DFT results

* monoclinic KRbSn₂SO₂ (space group C2/m): DFT (PBEsol) electron effective mass 0.10 m_e
* monoclinic SrAgO₂ (space group C2/m): rSCAN electron effective mass 0.49 m_e